DFT results

## H_i point defect near the interface of a-HfO2 on a-In2O3, amorphous HfO2 layer, 0.5 Å away from interface 2, bonded to 1 oxygen when the charge is +1 and to 2 indium when it is -1
HISS results
remark: one site in one model; a metastable level in HSE06; its depth differs with its charge; the same calculation in HSE06 missed its lab check
thermodynamic charge-state transition energy (0/-1) measured from the valence band top of amorphous In2O3: 1.90 eV